1. antifluorite SnMg$_2$ in Fm$\bar{3}$m, neutral Sn vacancy (VSn), 24-atom cell, Mg-rich: r2SCAN+SOC (remark: doubtful: it includes the strain energy of another functional's geometry) defect formation enthalpy ΔH$_f$ 1.81 eV
2. TaCuAl in Amm2, neutral Cu-on-Al antisite (next to 4 Al, 2 Cu and 6 Ta), 36-atom cell, from the pure elements: r2SCAN defect formation enthalpy ΔH$_f$ 0.72 eV
3. orthorhombic CaH$_2$, neutral H vacancy (VH) (11-fold site), 24-atom cell, Ca-rich: SevenNet-0 (machine-learned potential) defect formation enthalpy ΔH$_f$ -0.23 eV
4. ScAlCS in Pmm2, neutral S vacancy, 32-atom cell, from the pure elements: PBE defect formation enthalpy ΔH$_f$ 3.99 eV